DFT results

crystal & space group & case & theory & cell parameter a [angstrom] & unit cell dimension c [angstrom] & theoretical density [g/cc] & average nearest-neighbor distance [angstrom] & shortest bond length from Ba to its first coordination sphere [angstrom] & longest center-to-vertex distance in the Ba coordination polyhedron [angstrom] \\
\hline
BaPt3Cu2 & P6/mmm & -2.4% uniaxial strain along [0001] & r²SCAN & 5.562 & 4.006 & 13.15 & 2.674 & 3.211 & 3.427 \\